| crystal | symmetry | system | measured | functional | result |
|---|---|---|---|---|---|
| defect chalcopyrite Ga2HgSe4 | - | neutral Se-on-Ga antisite defect (Se_Ga) (site 2 of 2), supercell size: 35 atoms, reference: pure elements | - | r²SCAN | energy of formation 3.60 eV |
| Heusler GaMnCo2 | Fm-3m, cubic | (110) surface, 4.0 Å slab | - | PBE | mean nearest-neighbour distance 2.470 Å; slab thickness d between the centres of the outermost atoms 2.664 Å; smallest interatomic separation 2.464 Å |
| layered hexagonal AlN | - | (11-20) surface, 16.5 Å slab | bulk AlN (hexagonal): band gap = 6.2 eV (300 K, direct) | PBEsol | calculated electronic band gap 2.05 eV |
| Th2Al | I4/mcm | (101) surface, 4.5 Å film | - | PBEsol | electron work function 3.42 eV |